Simulation summary

compound & symmetry & functional & density of states N(E) averaged over approximately E_F ± 0.4 eV [states/eV per atom] \\
\hline
cubic TaNbMoCr & F-43m & PBEsol & 0.894 \\